Crystal	System	Theory	Remark	Core-level N 1s binding energy (from the vacuum level of the adsorbate-free surface, calibrated to one measured line) [eV]	Core-level N 1s binding-energy shift (relative to the substrate's own line) [eV]
bare (0001)-oriented β-Si3N4 surface	surface N atom (bonded to 2 Si, and to C of the adsorbate; 0.3 Å below the adsorbate-free surface's top heavy atom; one of 2 alike) beside reacted acetylacetone (enol) (split into C5H7O2 (on N and Si) and H (on N)), adsorption density 0.67 nm⁻²	PBEsol ΔSCF on r2SCAN+rVV10 geometries	its lab check passed, but had no case like this; the surface is metastable, as it has a lower form; other products may be lower	403.10	0.29